Calculated properties

Q: What does HSE06 on r2SCAN+rVV10 geometries give for wurtzite GaN containing 8.33 at.% boron relative to total cations ((0001) film at +1% biaxial strain, one quasi-random Ga44B4N48 cell) (remark: this method missed its lab check)?
A: The computed band gap (counting any defect levels) is 3.39 eV.

Task: estimate the B3LYP-D4/C-PCM result for the second transition state in the aqueous cleavage of the Si-O bond of SiF3-OB(OH)2 (a cluster model of borosilicate glass) by F⁻ (3 further explicit waters, etchant at 1 mol/L, associative path; at this point: Si-O forms).
Answer: Si-O distance (bond to the leaving group) 1.673 Å, magnitude of the imaginary frequency 88 cm-1, Si-O distance (forming bond) 2.938 Å and angle between the forming bond and the bond to the leaving group 74 degrees

Task: estimate the B2GP-PLYP-D3(BJ)//ωB97X-D3(BJ) result for gaseous ReBr (name: rhenium monobromide) (remark: not checked against measurements; a ground state's spin is unsure).
Answer: vertical ionization energy 7.81 eV, adiabatic ionization energy 7.54 eV, vertical electron affinity 1.90 eV and adiabatic electron affinity 1.94 eV

Task: estimate the DFT-r2SCAN result for wurtzite AlN containing 16.7 at.% lanthanum relative to total cations ((0001) film at +3% biaxial strain, one quasi-random Al40La8N48 cell) (remark: the same calculation in r2SCAN+rVV10 missed its lab check).
Answer: optical permittivity perpendicular to c 5.15 and optical permittivity along c 5.20